{"compound": "tetragonal Hf5Ni", "space_group": "P4/mmm", "method": "MACE-MPA-0 (machine-learned potential)", "mean atomic volume [Å³/atom]": 20.2}